| crystal | space group | system | method | result |
|---|---|---|---|---|
| GaAl2As3 | I-4m2 | (1 0 0) surface plane, d_slab = 6.1 Å | PBE | average nearest-neighbor distance 2.475 Å; film thickness (nucleus to nucleus) 4.561 Å; shortest interatomic distance 2.454 Å |
| Li2TiO3 | C2/c | (0 1 0) surface plane, d_slab = 4.3 Å | PBEsol | average nearest-neighbor distance 1.903 Å; film thickness (nucleus to nucleus) 3.667 Å; shortest interatomic distance 1.765 Å |
| Ni3Sn4 | C2/m | (0 0 1) surface plane, d_slab = 15.3 Å | PBE | average nearest-neighbor distance 2.581 Å; film thickness (nucleus to nucleus) 13.34 Å; shortest interatomic distance 2.488 Å |
| zinc-blende CdTe | - | (1 1 0) surface plane, d_slab = 11.4 Å | LDA | average nearest-neighbor distance 2.749 Å; film thickness (nucleus to nucleus) 9.509 Å; shortest interatomic distance 2.729 Å |
| GeO2 | P43212 | (0 0 1) surface plane, d_slab = 5.5 Å | PBE | average nearest-neighbor distance 1.732 Å; film thickness (nucleus to nucleus) 5.253 Å; shortest interatomic distance 1.662 Å |
| rock-salt ZrC | - | (0 0 1) surface plane, d_slab = 11.7 Å | r2SCAN | average nearest-neighbor distance 2.308 Å; film thickness (nucleus to nucleus) 9.376 Å; shortest interatomic distance 2.251 Å |
| IrCoSi2 | P21 | (001) surface, 18.5 Å film | PBE | average nearest-neighbor distance 2.366 Å; film thickness (nucleus to nucleus) 16.82 Å; shortest interatomic distance 2.298 Å |
| ordered Ga0.8Al0.2P | I-4 | (1 0 0) surface plane, d_slab = 17.4 Å | PBE | average nearest-neighbor distance 2.380 Å; film thickness (nucleus to nucleus) 17.66 Å; shortest interatomic distance 2.286 Å |
| NaI | Fm-3m | (110) surface, 11.3 Å film | PBEsol | average nearest-neighbor distance 3.127 Å; film thickness (nucleus to nucleus) 9.141 Å; shortest interatomic distance 3.067 Å |
| rhombohedral GeSe | - | (11-20) surface plane, d_slab = 15.7 Å | PBEsol | average nearest-neighbor distance 2.593 Å; film thickness (nucleus to nucleus) 13.74 Å; shortest interatomic distance 2.533 Å |
| ordered Zr0.5Ti0.5Si | Pmn21 | (1 0 0) surface plane, d_slab = 9.2 Å | PBEsol | average nearest-neighbor distance 2.494 Å; film thickness (nucleus to nucleus) 7.541 Å; shortest interatomic distance 2.380 Å |
| Hf6C5 | C2/m | (1 1 0) surface plane, d_slab = 14.0 Å | PBEsol | average nearest-neighbor distance 2.189 Å; film thickness (nucleus to nucleus) 12.95 Å; shortest interatomic distance 2.089 Å |
| NbP | I41md | (1 1 0) surface plane, d_slab = 3.5 Å | r2SCAN | average nearest-neighbor distance 2.457 Å; film thickness (nucleus to nucleus) 2.769 Å; shortest interatomic distance 2.436 Å |
| PtNiSi2 | Pmn21 | (1 0 0) surface plane, d_slab = 3.5 Å | LDA | average nearest-neighbor distance 2.339 Å; film thickness (nucleus to nucleus) 2.563 Å; shortest interatomic distance 2.339 Å |
| ZnGeN2 | R3m | (11-20) surface plane, d_slab = 8.1 Å | PBE | average nearest-neighbor distance 1.873 Å; film thickness (nucleus to nucleus) 7.014 Å; shortest interatomic distance 1.772 Å |
| ordered Sc0.8Al0.2N | C2/m | (1 0 0) surface plane, d_slab = 18.0 Å | PBEsol | average nearest-neighbor distance 2.101 Å; film thickness (nucleus to nucleus) 16.67 Å; shortest interatomic distance 1.873 Å |
| ordered In0.5Al0.5Sb | I-42d | (1 1 0) surface plane, d_slab = 4.5 Å | PBEsol | average nearest-neighbor distance 2.674 Å; film thickness (nucleus to nucleus) 3.038 Å; shortest interatomic distance 2.627 Å |
| W2Mo5 | R-3m | (0001) surface, 6.3 Å film | PBEsol | average nearest-neighbor distance 2.602 Å; film thickness (nucleus to nucleus) 5.023 Å; shortest interatomic distance 2.511 Å |
| TlInBi2 | Pmma | (1 0 0) surface plane, d_slab = 4.8 Å | PBEsol | average nearest-neighbor distance 3.229 Å; film thickness (nucleus to nucleus) 2.959 Å; shortest interatomic distance 3.010 Å |
| In2BiTe3 | P-3m1 | (10-10) surface plane, d_slab = 7.7 Å | PBEsol | average nearest-neighbor distance 2.993 Å; film thickness (nucleus to nucleus) 6.201 Å; shortest interatomic distance 2.966 Å |
| GaCo | - | (110)-oriented film, approximately 12 Å thick, with Ti on the outermost Ga sites | PBE | average nearest-neighbor distance 2.468 Å; thickness between the outermost atoms 10.47 Å; substituent–host nearest-neighbor distance in the film 2.508 Å |
| AgCu2Sn | Ama2 | (1 0 0) surface plane, d_slab = 4.4 Å | PBE | average nearest-neighbor distance 2.653 Å; film thickness (nucleus to nucleus) 2.549 Å; shortest interatomic distance 2.515 Å |
| ZrPtS2Se2 | Pm | two-dimensional (2D) nanosheet, 1-layer slab | r2SCAN+D3(BJ) | average nearest-neighbor distance 2.468 Å; thickness between the outermost atoms 3.205 Å; lattice constant a 3.661 Å; b 6.066 Å |
| SnSb2Te4 | R-3m | sheet, 1 layer | rev-vdW-DF2 | average nearest-neighbor distance 3.073 Å; thickness between the outermost atoms 11.17 Å; lattice constant a 4.335 Å |